r2SCAN+rVV10 with HSE06 band edges gives chlorine on the sulfur site (ClS) in gallium(II) sulfide (P-6m2) (2i site at (2/3, 1/3, 0.15), under the growth conditions most favorable for the defect) an E_f(q = +1, EF = E_VBM) of -0.07 eV, an E_f(q = 0, EF = E_VBM) of 1.54 eV and an E_f(q = -1, EF = E_VBM) of 3.23 eV. r2SCAN with HSE06 band edges predicts that Eu on Cu's site in Cu2AlBSe4 (I-4) (site 2c at 0 0.5 0.25, in the growth that favours it most) (remark: further charges may be stable) has an E_f(q = +1, EF = E_VBM) of 1.80 eV and an E_f(q = 0, EF = E_VBM) of 4.05 eV. r2SCAN with HSE06 band edges gives dysprosium on the scandium site (DySc) in Sc4C3 (I-43d) (at the chemical potential limit most favorable to the defect) an E_f(q = 0, EF = E_VBM) of 0.42 eV. r2SCAN+rVV10 with HSE06 band edges gives magnesium on the indium site (MgIn) in luzonite-type In0.25Ga0.75As (at the chemical potential limit most favorable to the defect) an E_f(q = 0, EF = E_VBM) of 0.90 eV and an E_f(q = -1, EF = E_VBM) of 0.93 eV. r2SCAN with HSE06 band edges gives chlorine on the oxygen site (ClO) in AlCaSiO4F (C2/c) (Wyckoff position 8f (0.2, 0.43, 0.91), at the chemical potential limit most favorable to the defect) an E_f(q = +1, EF = E_VBM) of -1.47 eV and an E_f(q = -1, EF = E_VBM) of 9.91 eV. r2SCAN+rVV10 with HSE06 band edges predicts that a hydrogen interstitial (H(i)) in HgCuSeBr (Pmma) (at the chemical potential limit most favorable to the defect) has an E_f(q = +1, EF = E_VBM) of 0.94 eV, an E_f(q = 0, EF = E_VBM) of 1.38 eV and an E_f(q = -1, EF = E_VBM) of 2.64 eV. r2SCAN+rVV10 with HSE06 band edges gives magnesium on the gallium site (MgGa) in ordered Ga0.875Al0.125Sb (F-43m) (Wyckoff site 24g, x = 0.0, y = 0.25, z = 0.25, growth conditions minimizing the defect's E_form) an E_f(q = 0, EF = E_VBM) of 0.80 eV and an E_f(q = -1, EF = E_VBM) of 0.82 eV. r2SCAN with HSE06 band edges predicts that nitrogen on the oxygen site (NO) in delafossite copper indium oxide (at the chemical potential limit most favorable to the defect) (remark: further charges may be stable) has an E_f(q = -1, EF = E_VBM) of 4.38 eV.